Calculated properties

Task: estimate the r²SCAN on r²SCAN+rVV10 geometries result for a surface Ti atom (bonded to 9 Ti, and to Cl of the adsorbate; level with the adsorbate-free surface's top heavy atom; one of 5 alike) beside the adsorbed product of the step WCl5 → WCl4* + Cl* on bare Ti(0001) (coverage 0.84 per nm²) (remark: the product may have lower forms).
Answer: ground-state QTAIM charge of Ti 0.25 e, final-state partial charge on Ti from Bader analysis, including the charge of the core hole -0.40 e and difference between the highest and lowest initial-state Ti 2p3/2 shifts of like atoms 0.17 eV